{"formula": "bare Mo(110)", "case": "surface Mo atom (bonded to 10 Mo, and to 2 Cl and W of the adsorbate; 0.3 Å above the adsorbate-free surface's top heavy atom; one of 2 alike) beside reacted WCl5 (split into ClW (on Mo) and 4 × Cl (on Mo)), coverage 0.89 per nm²", "xc": "r2SCAN on r2SCAN+rVV10 geometries", "remark": "other products may be lower", "Bader charge of Mo (ground state) [e]": 0.38, "Bader charge of Mo (with the core hole, counting its charge) [e]": -0.07}